Computed values

compound; case; method; r(Zn-F) [Å]; r(Zn-Cl) [Å]; angle between the Zn–Cl and Zn–F bonds [°]
gaseous ZnFCl⁺; doublet, cation of: chlorofluorozinc; ωB97X-D3(BJ); 1.710; 2.257; 180